At the r²SCAN level, K2YbP4O12 in I-4, no. 82 shows a calculated direct gap Eg^dir of 0.14 eV and a calculated band gap with SOC of 0.00 eV. At the r²SCAN level, the Y-Au-In compound Y11Au4In9 in Cmmm, no. 65 shows a density of states at the Fermi level of 0.51 per eV per atom.